Compound; Symmetry; System; Theory; Remark; Result
Cs2ThBr6; Fm-3m; on the lattice of Cs2ThI6; hybrid DFT (HSE06); -; calculated band gap 5.45 eV
Gd2CrO6; I-42m, #121; -; MVS; doubtful; electron effective mass 1.55 m_e